compound & symmetry & case & method & remark & energy of substitution [eV] \\
\hline
Pt5Se7Te3 & P1 & P substituting for Te (site 3 of 3), 1 in 6 & PET-OMat-S (machine-learned potential) & doubtful: it includes the strain energy of another functional's geometry & 0.4 \\
laitakarite (Bi4Se3) & - & indium substitutional on bismuth (InBi) (6-fold site), 1 out of 16 & r2SCAN-L & doubtful: it includes the strain energy of another functional's geometry & -0.3 \\
hexagonal Ni1 Sc1 Ti1 & No. 189 & vanadium substitutional on titanium, 1 out of 9 & r2SCAN meta-GGA & - & 0.4 \\
orthorhombic As1 In7 P6 & No. 44 & germanium substitutional on indium (GeIn) (site 3 of 4), 1 out of 14 & r2SCAN+D3(BJ)-ATM+SOC & doubtful & 1.5 \\
tetragonal yttrium vanadate (YVO4) & No. 141 & cerium substitutional on yttrium (Ce_Y), 1 out of 6 & DFT (PBEsol) & - & 0.8 \\
tetragonal B1 Hf5 N4 & No. 87 & oxygen substitutional on nitrogen (ON), 1 out of 12 & r2SCAN meta-GGA & - & -1.2 \\
orthorhombic Fe4 O11 Sr4 & No. 65 & fluorine substitutional on oxygen (FO) (site 1 of 3), 1 out of 22 & HSE06 hybrid DFT & not the ground state & -1.7 \\
hexagonal C2 Cu1 Sb1 Sc4 & No. 187 & tin substitutional on antimony (SnSb), 1 out of 4 & MACE-MPA-0 (machine-learned potential) & - & 0.0 \\
A15 Nb3Ir & - & zirconium substitutional on iridium (ZrIr), 1 out of 8 & PET-OMAD-S (machine-learned potential) & - & 2.3 \\
rhombohedral Pb4 Se1 Sn1 Te4 & No. 166 & gallium substitutional on tin (GaSn), 1 out of 4 & r2SCAN+rVV10 & - & 0.6 \\
trigonal As1 Rh1 Sc1 & No. 157 & phosphorus substitutional on arsenic (PAs) (next to 6 Rh and 3 Sc), 1 out of 9 & DFT-LDA & doubtful: it includes the strain energy of another functional's geometry & -0.7 \\
orthorhombic Ag13 Pd3 & No. 38 & lithium substitutional on palladium (LiPd) (next to 11 Ag and 1 Pd), 1 out of 6 & r2SCAN+D3(BJ) & - & -0.1 \\
tetragonal Br2 Co1 O2 Sr2 & No. 139 & chlorine substitutional on oxygen (ClO), 1 out of 10 & r2SCAN meta-GGA & doubtful: it includes the strain energy of another functional's geometry & 2.4 \\
TiRhCo4 & F-43m & Zr substituting for Ti, 1 in 4 & MACE-MPA-0 (machine-learned potential) & - & -0.2 \\
monoclinic Ga5 In2 P7 & No. 8 & tin substitutional on indium (SnIn) (site 2 of 2), 1 out of 4 & DFT (PBEsol) & doubtful: it relaxed to a cell whose proportions differ from the given one's by over 8% & 1.2 \\
tetragonal Hf1 P2 Sc1 & No. 141 & yttrium substitutional on hafnium (YHf), 1 out of 8 & DFT (PBEsol) & - & -0.5 \\
tetragonal In1 La2 Pd3 Si4 & No. 115 & copper substitutional on palladium (CuPd) (5-fold site), 1 out of 12 & r2SCAN+SOC & doubtful: it includes the strain energy of another functional's geometry & 1.1 \\
Cd4S3Se & Pmn21 & Ga substituting for Cd (site 1 of 3), 1 in 16 & r2SCAN meta-GGA & - & 1.1 \\
rock-salt lead(II) selenide & No. 225 & phosphorus substitutional on lead (PPb), 1 out of 16 & r2SCAN+SOC & - & 2.1 \\
monoclinic ZrO2 & P21/c & Mo substituting for Zr, 1 in 8 & HSE06 hybrid DFT & doubtful: it includes the strain energy of another functional's geometry & 5.6 \\
IrSn & P-3m1 & Zn substituting for Sn, 1 in 18 & HSE06 hybrid DFT & doubtful: it includes the strain energy of another functional's geometry & 1.4 \\
trigonal Pd1 Sc6 Si2 & No. 157 & bismuth substitutional on silicon (BiSi), 1 out of 6 & DFT (PBEsol) & doubtful: the cells may differ in a second way, such as a distortion that only some of them made, so their differences needn't come from the stated change & 0.0 \\
La3InO & R-3m & Si substituting for In, 1 in 7 & HSE06 hybrid DFT & - & 0.7 \\
hexagonal Hf5 Si3 & No. 193 & germanium substitutional on silicon (GeSi), 1 out of 18 & vdW-DF3-opt1 & doubtful: it includes the strain energy of another functional's geometry & 0.0 \\